{"compound": "In2ZnAg2S5", "space_group": "Cm, monoclinic", "method": "phonons at Γ and the response to a field (r2SCAN)", "relative permittivity εr (static, AMSET input)": 9.7, "effective POP energy [meV]": 34}
{"compound": "zinc-blende BeO", "system": "(110) face", "method": "r2SCAN", "γ_surf [J/m²]": 1.66}
{"compound": "Ti2Sc2N3", "space_group": "R-3m, rhombohedral", "method": "r2SCAN", "modulus of rigidity (G) [GPa]": 129, "elastic modulus (E) [GPa]": 319}
{"compound": "rhombohedral LaGaO3", "space_group": "R-3c", "system": "(02-21) surface", "method": "r2SCAN", "γ_surf [J/m²]": 1.33}
{"compound": "Sn4Mg4Ca3", "space_group": "Immm, orthorhombic", "method": "r2SCAN", "theoretical density [g/cm3]": 3.95, "energy relative to the most stable decomposition products [meV atom⁻¹]": 14, "E_coh per atom [eV atom⁻¹]": 2.93, "DOS at EF [per eV per atom]": 0.13}
{"compound": "NpDy6O12", "space_group": "R-3, rhombohedral", "method": "r2SCAN", "theoretical density [g/cm3]": 8.80, "energy relative to the most stable decomposition products [meV atom⁻¹]": -69}
{"compound": "AgTaWO6", "space_group": "Ima2", "method": "HSE06", "ΔHf [eV atom⁻¹]": -2.10}
{"compound": "In2PtCa", "space_group": "Cmcm, orthorhombic", "method": "r2SCAN", "maximum phonon frequency ω_max at the Gamma point (no NAC) [1/cm]": 196, "wavenumber of the softest optical phonon [1/cm]": 69, "frequency of Ca vibrating in phase with its periodic images [1/cm]": 157.1}
{"compound": "KBO2", "space_group": "R-3c", "method": "a fit to the RPA's screening (on r2SCAN's bands)", "range-separation parameter [Å⁻¹]": 1.42}
{"compound": "TaFeGe", "space_group": "Pnma", "method": "r2SCAN, for the best-conducting or the mean polarisation", "remark": "above a zero of ε1 at 0.45 eV that is too damped to count", "ħω_p of the lowest plasmon (most conductive polarisation or polarisation average) [eV]": 20.66}
{"compound": "SnCu6Ge", "space_group": "Pmm2, orthorhombic", "method": "r2SCAN", "modulus of rigidity (G) [GPa]": 47, "elastic modulus (E) [GPa]": 126}
{"compound": "Na5Cu3HAs4O16", "space_group": "P1, triclinic", "method": "r2SCAN+U", "V/N [Å³ per atom]": 12.4}
{"compound": "SnIn3O6", "space_group": "R-3, rhombohedral", "method": "HSE06", "magnetic moment [μ_B/atom]": 0.00}
{"compound": "NaSc2S3", "space_group": "P-3m1", "system": "(10-13) surface", "method": "r2SCAN", "γ_surf [J/m²]": 0.59}
{"compound": "hexagonal Fe3Ge", "method": "r2SCAN+DMFT at 600 K with a fixed double counting", "relative change in resistivity for a tenfold reduction in the assumed scattering rate [%]": 7, "DMFT-calculated S²/ρ in the PM phase at 600 K [μW/(cm K²)]": 0.0, "κel (DMFT, PM phase, T = 600 K) [W/(m K)]": 12.6}
{"compound": "inverse spinel SnZn2O4", "space_group": "P4122, tetragonal", "system": "temperature: 600, bands: hse06, carriers: holes, doping: 19", "method": "AMSET without the carriers' screening of phonons (r2SCAN's bands fitted to HSE06's, with spin-orbit coupling)", "μp at 600 K from AMSET [cm2/V·s]": 1, "hole mobility μh at 600 K along the second-highest-mobility axis (AMSET) [cm2/V·s]": 1, "Fröhlich scattering fraction for holes in the impurity-free crystal at 600 K [%]": 95, "polar optical phonon scattering rate of holes in the pure crystal at 600 K [per ps]": 334.7, "AMSET carrier mobility at a p-type doping level of 10¹⁹ cm⁻³ and T = 600 K [cm2/V·s]": 1, "AMSET electrical conductivity at 600 K for a hole concentration of 10¹⁹ cm⁻³ [S/cm]": 1}